DFT results

With GGA-PBEsol, we obtain for Mo3MnAl2C2 in P3m1 a volume of 12.5 Å³/atom. Calculations on C16H4F6P2Te2 in No. 2 with HSE06+D3 yield a volume of 13.8 Å³/atom. With HSE, we obtain for elpasolite YbNaCs2Cl6 a volume of 31.0 Å³/atom. Calculations on In2Ir in No. 70 (biaxial ε∥ = +1.5%, (001) plane) with HSE yield a volume of 20.3 Å³/atom.